Computed values

I on the Se site in orthorhombic Cd4 S1 Se1 Te2 in Amm2 (1 of 4 replaced) was studied in DFT-LDA (remark: doubtful: it includes the strain energy of another functional's geometry), where its substitution energy equals 0.49 eV.

Ta substituting for Cd in CdAs2 in I4122 (1 in 8) was studied in r2SCAN meta-GGA, where its substitution energy equals 2.39 eV.

Within r2SCAN+SOC, Ge substituting for Sn (site 1 of 3) in Zn3Al2Sn3N8 in Pm (1 in 6) (remark: doubtful: it includes the strain energy of another functional's geometry) is found to have a substitution energy of -0.97 eV.

Mn on the Cd site in stannite-type Cu2CdGeTe4 (1 of 5 replaced) was studied in DFT-LDA (remark: doubtful: it includes the strain energy of another functional's geometry), where its substitution energy equals 1.43 eV.

Ge on the P site in tetragonal Ag1 Cu1 P1 S4 in I-4 (1 of 5 replaced) was studied in HSE06 hybrid DFT (remark: doubtful: it includes the strain energy of another functional's geometry), where its substitution energy equals 1.09 eV.

Pd on the W site (site 1 of 2) in monoclinic WO3 in P21/c (1 of 8 replaced) was studied in vdW-DF2 (remark: doubtful: it includes the strain energy of another functional's geometry), where its substitution energy equals 11.58 eV.

Within HSE06 hybrid DFT, Ti on the Hf site in tetragonal barium hafnium nitride (BaHfN2) in P4/nmm (1 of 8 replaced) is found to have a substitution energy of 0.20 eV.

Si substituting for Ge in Ag2GeSSe2 in Cmc21 (1 in 6) was studied in DFT (PBEsol), where its substitution energy equals -0.61 eV.

P on the Se site in rhombohedral Pb2 Se1 Te1 in R3m (1 of 7 replaced) was studied in SCAN (remark: doubtful: it includes the strain energy of another functional's geometry), where its substitution energy equals 2.00 eV.

Pb on the Si site in tetragonal barium platinum silicide (Ba2Pt5Si) in I4mm (1 of 4 replaced) was studied in PET-MAD-S 1.6 (machine-learned potential), where its substitution energy equals 2.13 eV.

Within r2SCAN+SOC, Ta substituting for Sc (next to 2 In, 2 Mg and 8 Sc) in MgSc6In in P4/mmm (1 in 24) is found to have a substitution energy of 0.74 eV.

Al substituting for Ir in Nb3Ir in Pm-3n (1 in 8) was studied in PET-MAD-S 1.6 (machine-learned potential), where its substitution energy equals 0.85 eV.

Within PET-OMat-S (machine-learned potential), Li on the Si site in eta-Fe5Si3 (1 of 12 replaced) is found to have a substitution energy of 1.98 eV.

Sn on the Hf site in orthorhombic hafnium zirconium nitride (HfZr3N2) in Cmmm (1 of 4 replaced) was studied in PET-OMat-S (machine-learned potential), where its substitution energy equals 2.76 eV.

Pd on the Au site (next to 11 Au and 1 Ti) in tetragonal TiAu8 intermetallic in I4/mmm (1 of 24 replaced) was studied in r2SCAN meta-GGA, where its substitution energy equals -0.42 eV.

Within r2SCAN meta-GGA, Cu on the vanadium site in A15 V3Ge (1 of 24 replaced) is found to have a substitution energy of 0.62 eV.

Within HSE06+D3(BJ), Al on the vanadium site (site 2 of 2) in monoclinic tantalum vanadium tin sulfide (TaV2SnS8) in P2/m (1 of 4 replaced) (remark: doubtful: it includes the strain energy of another functional's geometry) is found to have a substitution energy of 0.87 eV.

Y substituting for Ir in fcc Ir in Fm-3m (1 in 27) was studied in r2SCAN meta-GGA, where its substitution energy equals -0.44 eV.

Bi on the Sb site (site 2 of 4) in rhombohedral Ga2 In3 P1 Sb4 in R3m (1 of 16 replaced) was studied in r2SCAN meta-GGA, where its substitution energy equals 0.38 eV.

Within SevenNet-l3i5 (machine-learned potential), Zr substituting for Ta in TaNbMo2 in P4/mmm (1 in 8) is found to have a substitution energy of 0.39 eV.

Hg on the Al site (12-fold site) in monoclinic Au7Al5 intermetallic in C2/m (1 of 15 replaced) was studied in r2SCAN+D3(BJ)-ATM, where its substitution energy equals 1.22 eV.

In on the Ga site in hexagonal hafnium gallium carbide (Hf2GaC) in P63/mmc (1 of 8 replaced) was studied in HSE06 hybrid DFT, where its substitution energy equals 0.29 eV.

Within DFT (PBEsol), Ga on the Si site (site 5 of 5) in monoclinic C8 Si5 W3 in Cm (1 of 10 replaced) is found to have a substitution energy of 1.48 eV.

Pt on the Co site in cubic VIrCoGa intermetallic in F-43m (1 of 8 replaced) was studied in PET-OMat-S (machine-learned potential), where its substitution energy equals 0.29 eV.

Within r2SCAN meta-GGA, Bi on the Te site (next to 3 Ga) in a sheet of Ga4 In2 S3 Te3 (1 of 9 replaced) (remark: doubtful) is found to have a substitution energy of 1.56 eV.

Cu on the Si site in tetragonal Ge1 La2 Ni2 Si1 in P4mm (1 of 4 replaced) was studied in optB88-vdW (remark: doubtful: it includes the strain energy of another functional's geometry), where its substitution energy equals 1.28 eV.

Within PET-OMat-S (machine-learned potential), Ag substituting for Rh in FeRh2In in Fm-3m (1 in 16) is found to have a substitution energy of 1.04 eV.

Within MACE-MPA-0 (machine-learned potential), Cd on the Au site in cubic RhNiAuIn intermetallic in F-43m (1 of 8 replaced) is found to have a substitution energy of -0.31 eV.

Within PET-OMat-S (machine-learned potential), Pt on the Co site (next to 8 Si) in tetragonal vanadium cobalt silicide (VCo3Si5) in I-4m2 (1 of 12 replaced) is found to have a substitution energy of -0.35 eV.

Within MACE-MPA-0 (machine-learned potential), Ni on the Rh site in tetragonal Nb2RhCo2 intermetallic in P4/mbm (1 of 6 replaced) is found to have a substitution energy of 0.74 eV.

Within DFT (PBEsol), Al on the Sn site in monoclinic Pd6SnBi2 intermetallic in Cm (1 of 4 replaced) is found to have a substitution energy of -0.39 eV.

Zn on the Pd site in cubic Rh7Pd intermetallic in Fm-3m (1 of 4 replaced) was studied in r2SCAN meta-GGA, where its substitution energy equals -0.97 eV.